Calculated properties

| Compound | System | Functional | Remark | Energy of the transition state relative to the neutral passivated site alone [eV] | Energy of the final state relative to the neutral passivated site alone [eV] |
|---|---|---|---|---|---|
| arsenic dangling bond backed by two Ga atoms and one As atom, near an Al$_{2}$O$_{3}$/GaAs(001) (As-terminated) interface | 1.6 Å into the GaAs from interface 2, the lower As-terminated (001) face of GaAs against Al2O3, total charge 0, reaction: As-H → H in one of that atom's back bonds | HISS | one path at one site in one model; the bonds that change differ from those named; not checked against measurements | 1.04 | -0.34 |